Calculated properties

formula & system & functional & remark & H-Cl distance at the transition state (a bond that the reaction forms) [Å] & Mo-H distance at the transition state (a bond that the reaction forms) [Å] & H-H distance at the transition state (a bond that the reaction breaks) [Å] & Mo-Cl distance at the transition state (a bond that the reaction breaks) [Å] & lower bound on the transition state's imaginary frequency [cm-1] & zero-point correction to the transition-state energy (relative to the separated reactants) [eV] \\
\hline
O-MoOCl$_3$*-bearing amorphous WO$_3$ surface (4.1 OH per nm², representing native WOx) formed by O-H* + MoOCl$_4$ → O-MoOCl$_3$* + HCl & reaction MoOCl3* + H2 → MoHOCl2* + HCl, lateral cell area: 1.46 nm² & r²SCAN+rVV10 & one patch of a glass that a learned potential made; the precursor's own reaction is doubtful; the reference surface relaxed to a lower form & 1.48 & 1.76 & 1.06 & 2.76 & 125 & 0.09 \\
TiN(111) with a full layer of O in the places of the next N, and H on one O in three, carrying the product of O-H* + MoOCl$_4$ → O-MoOCl$_3$* + HCl & reaction MoOCl3* + H2 → MoHOCl2* + HCl, lateral cell area: 0.93 nm² & r²SCAN+rVV10 & the precursor's own reaction is doubtful; the reference surface relaxed to a lower form & 1.56 & 1.81 & 1.01 & 3.03 & 257 & 0.09 \\